1. Be₃MgO₄ [I4̄2m], point defect Cu_{Mg}, 1 in 8: DFT (PBE) total magnetic moment per cell 1 Bohr magnetons, max. atomic spin moment m_s 0.574 Bohr magnetons
2. ZnCdSe₂ [R3m], neutral point defect Va_{Zn}, 28-atom cell: DFT (PBE) max. atomic spin moment m_s 0.000 Bohr magnetons
3. CoPt₃Si₄ [Pm]: r2SCAN meta-GGA unit cell dimension a 5.415 Å, b 3.519 Å, cell parameter along the c axis 5.929 Å, volumetric mass density 11.12 g cm⁻³, average nearest-neighbor distance 2.354 Å, mean separation ⟨d⟩ between cobalt and its 10 closest neighbors 2.557 Å
4. Na2HCl, (11-20) film, about 7 Å thick ({110} on the underlying cubic axes), with I for the outermost Cl: SCAN conduction band minimum below the vacuum level 1.66 eV
5. niobium iron antimonide half-Heusler, neutral point defect Va_{Fe}, 24-atom cell, from the pure elements: DFT (PBE) formation energy 2.84 eV
6. Mo₂S₃Se [Pm], nanosheet, 1 layer: r²SCAN+D3(BJ) electron effective mass m* 0.46 mₑ
7. zinc-blende boron arsenide, (110) face, 15.3 Å film: DFT (PBEsol) VBM depth below vacuum 5.12 eV
8. θ-tantalum nitride [P6̄m2], (112̄0) face, 8.8 Å film: PET-MAD-S 1.6 (machine-learned potential) surface energy σ 3.32 J/m2